Calculations on the reaction 2 C2H5S* → C4H10S* + S* at a full inhibitor layer of ethanethiol (bound by EtSH → C2H5S* + ½ H2; 5.0 per nm²) on TiN (100), bare (in-plane cell area 1.78 nm²) with r2SCAN+rVV10 yield a Bader charge of the reacting Ti atom at the transition state of 1.88 e, a Bader charge of the reacting C atom at the transition state of -0.06 e and a Bader charge of the reacting S atom at the transition state of -0.80 e. Calculations on the reaction MoCl5 → MoCl4* + Cl* at a full inhibitor layer of ethanol (bound by EtOH → C2H5O* + H*; 5.1 per nm²), less one molecule per cell, on bare TiSi₂ (C54) (001) (in-plane cell area 1.57 nm²) with r2SCAN+rVV10 (remark: the inhibitors move aside, over an unknown barrier; the slab has a lower form) yield a Bader charge of the reacting Ti atom at the transition state of 1.42 e, a Bader charge of the reacting Si atom at the transition state of -0.45 e, a Bader charge of the reacting Mo atom at the transition state of 1.34 e and a Bader charge of the reacting Cl atom at the transition state of -0.61 e. With r2SCAN+rVV10, we obtain for the reaction Hf(NEtMe)4 → Hf(NEtMe)3* + NEtMe* (Hf(NEtMe)4 = tetrakis(ethylmethylamido)hafnium) on bare TiC(100) (1.21 nm² cell) (remark: crowded by its periodic images) a Bader charge of the reacting Ti atom at the transition state of 1.84 e, a Bader charge of the reacting Hf atom at the transition state of 2.29 e and a Bader charge of the reacting N atom at the transition state of -1.16 e.